Computed values

At the AM05 level, ordered Ba$_{0.5}$Ca$_{0.5}$Ta$_{0.5}$Nb$_{0.5}$O$_{3}$ in F$\bar{4}$3m (+3% strain applied along the [001] axis) shows a calculated E$_{gap}$ of 0.00 eV.

At the DFT (PBEsol) level, HfRhGa in P-62m shows an E$_{form}$ of -0.83 eV atom⁻¹.